Calculated properties

According to r2SCAN+U, NaBa2Ni3O6 in C2/m has a C46 of -4.5 GPa.

According to r²SCAN, La6Ag5Al in Cmmm has a C44 of 22.2 GPa, a C55 of 26.0 GPa and a C66 of 10.9 GPa.

At the r²SCAN level, CuNbTe2 in P21/m shows a C46 of 5.2 GPa.

At the r2SCAN+U level, BaFeSi4O10 in P4/ncc shows a C11 of 166 GPa, a C12 of 97.4 GPa, a C13 of 59.5 GPa, a C33 of 93.6 GPa, a C44 of 18.7 GPa and a C66 of 47.1 GPa.